Simulation summary

Formula	Theory	Result
hexagonal TaSi2	optB86b-vdW	density of states N(E) averaged over approximately E_F ± 0.2 eV 0.339 states/eV per atom
CaCu5-type Ni5La	RPBE	density of states N(E) averaged over approximately E_F ± 0.2 eV 0.989 states/eV per atom; spin polarisation near the Fermi level -46.52 %; largest on-site spin moment 0.356 μ_B